DFT results

We ran PBE on the neutral P vacancy (4-fold site) in KCd₄P₃ (R3̄m) (-3% biaxial (0001) strain, 32-atom supercell, elemental reference states) (remark: doubtful: it includes the strain energy of another functional's geometry) and found that its formation energy is 1.08 eV.